{"formula": "orthorhombic magnesium silicon nitride", "case": "[100] axis strained uniaxially by -1.2%", "xc": "DFT-PBEsol", "energy relative to the unstrained cell [meV/atom]": 1.121, "uniaxial stress, positive in tension [GPa]": -2.786}
{"formula": "AlBiSe", "sg": "P2₁/m", "case": "[010] axis strained uniaxially by -1.2%", "xc": "DFT (LDA)", "energy relative to the unstrained cell [meV/atom]": 1.013, "uniaxial stress, positive in tension [GPa]": -0.758}
{"formula": "Sr₂Sb₂O₂S₃", "sg": "C2/m", "case": "+2.4% (001) biaxial strain", "xc": "MACE-MPA-0 (machine-learned potential)", "energy relative to the unstrained cell [meV/atom]": 7.054, "mean in-plane stress, positive in tension [GPa]": 2.017}
{"formula": "hexagonal diamond tin", "sg": "P6₃/mmc", "case": "-1% (0001) biaxial strain", "xc": "GFN1-xTB (tight binding)", "energy relative to the unstrained cell [meV/atom]": 2.125, "mean in-plane stress, positive in tension [GPa]": -1.042}